Simulation summary

HfNbC₂ (P6̄m2); rMS-RPBEl; electronic density of states near the Fermi level (within about 0.2 eV): 0.266 states/eV per atom; ⟨v_F⟩: 6.204 10⁵ m/s
Li₂In₂Se₃Te (C2); DFT (LDA); ΔE_f: -0.78 eV atom⁻¹
MgCd₂ZnO₄ (Pmm2); DFT (r2SCAN); crystallographic density D_x: 5.661 g/cc; average nearest-neighbor distance ⟨d_NN⟩: 2.034 angstrom; lattice constant a: 3.365 angstrom; unit cell dimension b: 6.719 angstrom; length of lattice vector c: 4.910 angstrom; average nearest-neighbor distance at the 4-coordinate O site: 2.086 angstrom
Ti₃Pt₂Si (P4/mmm); DFT (PBEsol); stiffness matrix element C33: 330.0 GPa; stiffness matrix element C44: 105.0 GPa; isotropic Poisson ratio (VRH): 0.309; longitudinal acoustic velocity (polycrystalline average): 5.369 km s⁻¹; isotropic aggregate V_S: 2.820 km s⁻¹; Debye temperature from elastic constants: 383.8 K